Computed values

Pt5Al in P-62m, (10-10) surface, 16.6 Å film; rev-vdW-DF2; DOS near EF (about ±0.2 eV): 1.064 states/eV per atom
In5Ti2, (100)-cut slab, about 10 Å thick; r2SCAN meta-GGA (remark: doubtful: the cells may be in different spin or electronic states, so their differences needn't come from the stated change); DOS near EF (about ±0.2 eV): 0.830 states/eV per atom